Computed values

Crystal  Symmetry  Functional  Mean atomic volume [Å³/atom]
lanthanum copper magnesium selenide (LaCuMgSe3)  P21/m  r²SCAN  23